Within HSE06, the (110) face of Co$_{4}$NiAl$_{5}$ (space group P4/mmm) (film thickness 6.0 Å) is found to have an average DOS within approximately ±0.2 eV of the Fermi level of 0.263 states/eV per atom.
Hg$_{2}$Zn$_{3}$CdS$_{2}$Se$_{4}$ (space group P1) was studied in HSE06, where its mean bond length at the Cd site for 4-fold coordination equals 2.593 Å.
Within PBEsol, a neutral Pt vacancy defect (Vac$_{\mathrm{Pt}}$) (site 2 of 4) in CaLa$_{3}$Pt$_{8}$ (space group R3m) (48-atom supercell, referenced to the pure elements) is found to have a formation energy of 2.59 eV.
Within r2SCAN, the (10-10) face of MgSc$_{4}$PtCu$_{2}$ (space group R-3m) (film thickness 4.0 Å) is found to have a vacuum work function of 3.21 eV.
The (010) face of ZnSnAsSb (space group Cc) (film thickness 12.9 Å) was studied in r2SCAN, where its theoretical bandgap equals 0.42 eV.
The (11-20) face of CrWN$_{2}$ (space group R3m) (film thickness 4.3 Å) was studied in HSE06 (remark: not the ground state), where its average DOS within approximately ±0.2 eV of the Fermi level equals 0.287 states/eV per atom, its spin polarisation in the vicinity of the Fermi level equals 51.27 % and its maximum site-projected spin moment equals 3.139 Bohr magnetons.
Within HSE06, ZrTaSi (space group I4/mmm) is found to have an average DOS within approximately ±0.2 eV of the Fermi level of 0.370 states/eV per atom.
The (110) face of AgZn$_{4}$ (space group I4/m) (film thickness 8.7 Å) was studied in PBEsol (remark: doubtful), where its average DOS within approximately ±0.2 eV of the Fermi level equals 0.275 states/eV per atom.